Computed values

crystal, symmetry, theory, colour CIELAB (L*), colour CIELAB (a*), colour CIELAB (b*), colour CIELAB (C*)
Ir3VZr2, P63/mmc, r2SCAN, 82, 2, 1, 2
InPd2La, P63/mmc, r2SCAN, 67, 13, -1, 13
Zn9Ag2Sr3, Immm, r2SCAN, 85, 3, 2, 3
Zn2Ni3Mn, P4/mmm, r2SCAN, 78, 2, 8, 8
TaNb2W, F-43m, r2SCAN, 77, 0.00, 0.00, 0.00
Zr8C3N2, C2/m, r2SCAN, 75, 1, 9, 9
Mg2Ir5BeB2, P4/mbm, r2SCAN, 71, 6, 3, 7
V3GeN, Cmcm, r2SCAN, 81, 1, 7, 7